Simulation summary

Pb_Al at the fcc Al Σ9 (221)[1-10] symmetric tilt grain boundary, one Pb atom per 0.48 nm² of GB area, tension normal to the GB at 0 K, lateral lattice parameters fixed, 80-site bicrystal, minimum width 5.6 Å, GB spacing 14 Å | r2SCAN (remark: not checked against measurements) | last normal stress before it first gives way: 1.5 GPa